First-principles data

According to r²SCAN, neutral antisite Br on the I sublattice in Mn2Cl2BrI (Cm) (24-atom cell, chemical potentials of the pure elements) (remark: doubtful: it includes the strain energy of another functional's geometry) has a ΔEf of -0.80 eV.
According to WC, the neutral Ta vacancy in NbTa2O6 (P4_2/mnm) (36-atom cell, chemical potentials of the pure elements) (remark: doubtful: it includes the strain energy of another functional's geometry) has a ΔEf of 2.40 eV.
At the GGA-PBEsol level, neutral antisite Zn on the Au sublattice (14-fold site) in Zn2Au10Sr (P-1) (26-atom cell, chemical potentials of the pure elements) shows a ΔEf of -0.09 eV.
According to r²SCAN, neutral antisite Si on the Au sublattice (next to 3 Au) in Au3Ba2Si (Pmm2) (24-atom cell, chemical potentials of the pure elements) has a ΔEf of 0.39 eV.
At the DFT-LDA level, a neutral Sc-on-Y antisite (site 2 of 2) in Y3Sc2InN6 (P2/m) (24-atom cell, from the pure elements) (remark: doubtful: it includes the strain energy of another functional's geometry) shows a ΔEf of -0.18 eV.
According to GGA-PBEsol, neutral antisite Zn on the Nb sublattice in ZnNb3 (Pm-3n) (Nb-rich environment, 32 atoms per supercell) has a ΔEf of 0.03 eV.
At the r²SCAN level, the neutral Al vacancy (site 3 of 3) in Al5N4P (I-4m2) (50-atom cell, chemical potentials of the pure elements) shows a ΔEf of 5.82 eV.
At the PET-MAD-S 1.6 (machine-learned potential) level, a neutral Rh interstitial in Y6RhTe2 (P31m) (27-atom cell, from the pure elements) shows a ΔEf of 0.26 eV.